* orthorhombic TiNiSi2 (space group Pmn2_1): GGA-PBEsol formation energy per atom -0.63 eV per atom
* orthorhombic PtPdSi2 (space group Pmn2_1): GGA-PBEsol formation energy per atom -0.69 eV per atom
* CuSnO2 (space group P4mm): GGA-PBE (remark: doubtful: it includes the strain energy of another functional's geometry) formation energy per atom -0.81 eV per atom
* monoclinic PbNiI4 (space group C2/m), two-dimensional crystal, 1-layer-thick film: rev-vdW-DF2 formation energy per atom -0.53 eV per atom
* orthorhombic ScTiB4 (space group Immm): GGA-PBE formation energy per atom -0.93 eV per atom
* monoclinic WMo2ReS8 (space group Pm), two-dimensional crystal, 1-layer-thick film: PET-MAD-S 1.6 (machine-learned potential) (remark: doubtful: it includes the strain energy of another functional's geometry) formation energy per atom -0.82 eV per atom
* orthorhombic GeSc2Se2Te2 (space group Pmm2): MACE-MPA-0 (machine-learned potential) formation energy per atom -1.00 eV per atom
* hexagonal ordered Si0.5Ge0.5 (space group P-6m2): r²SCAN formation energy per atom 0.03 eV per atom
* paraelectric LiNbO3 (space group R-3c): SevenNet-0 (machine-learned potential) formation energy per atom -2.48 eV per atom; vs experiment: LiNbO3 (hexagonal, R3c): formation enthalpy -1365.2 kJ/mol (298 K)
* C40 tantalum disilicide: GGA-PBEsol (remark: doubtful: it includes the strain energy of another functional's geometry) formation energy per atom -0.57 eV per atom; vs experiment: formation enthalpy -27.9 kcal/mol, or -0.403 eV/atom (298 K)
* monoclinic Cs6InAs3 (space group P2_1/m): PET-OMat-S (machine-learned potential) formation energy per atom -0.39 eV per atom
* tetragonal HfZrCN (space group P4/mmm): PET-OMat-S (machine-learned potential) formation energy per atom -1.43 eV per atom
* orthorhombic ordered Zr0.5Ti0.5Si (space group Pmc2_1): GGA-PBEsol formation energy per atom -0.90 eV per atom
* Bi2Sb2Se3Te3 (space group Cm), sheet, 1 layer: PET-OMat-S (machine-learned potential) (remark: doubtful: it includes the strain energy of another functional's geometry) formation energy per atom -0.24 eV per atom
* trigonal AuCuSn2 (space group P-3m1): GGA-PBEsol (remark: doubtful: it includes the strain energy of another functional's geometry) formation energy per atom -0.15 eV per atom
* TaW2 (space group Fmmm): GGA-PBE (remark: doubtful: it includes the strain energy of another functional's geometry) formation energy per atom -0.05 eV per atom
* monoclinic Sn6Ge3Si5 (space group Cm): MACE-MPA-0 (machine-learned potential) formation energy per atom 0.10 eV per atom
* Bi2Sb4Te5Se4, two-dimensional crystal: r²SCAN formation energy per atom -0.21 eV per atom
* trigonal In6SbAs2P3 (space group P31m): GGA-PBE formation energy per atom -0.19 eV per atom
* fluorite-type Al2Cu: rSCAN (remark: doubtful: it includes the strain energy of another functional's geometry) formation energy per atom -0.22 eV per atom; vs experiment: Al2Cu (I4/mcm): formation enthalpy -9.75 kcal/mol (298 K)
* monoclinic Mo2CoS4 (space group C2/m): PET-OMat-S (machine-learned potential) formation energy per atom -0.62 eV per atom
* monoclinic AuAsO3 (space group C2/c): PBE+D3 (remark: doubtful: it includes the strain energy of another functional's geometry) formation energy per atom -0.63 eV per atom
* 1T-titanium(IV) selenide, two-dimensional crystal, 1-layer-thick film: PBE+D3(BJ) formation energy per atom -1.00 eV per atom
* trigonal titanium(IV) sulfide (space group P-3m1), two-dimensional crystal, 1-layer-thick film: PET-OMat-S (machine-learned potential) (remark: doubtful: it includes the strain energy of another functional's geometry) formation energy per atom -1.29 eV per atom